Calculated properties

1. Pb4TeSe3 (Pm-3m), Bi substituting for Pb (next to 4 Se and 2 Te), 1 in 16: GGA-PBEsol lattice constant a 6.194 Å, mean distance from the doped site to its 6 nearest neighbours 3.040 Å, change in volume per atom -0.265 %
2. NbMoO4 (No. 14): PET-OMat-S (machine-learned potential) shear modulus (Hill average) 96.69 GPa, Young's modulus (Hill average) 252.4 GPa, highest zone-centre vibration of the computed cell 712.1 cm⁻¹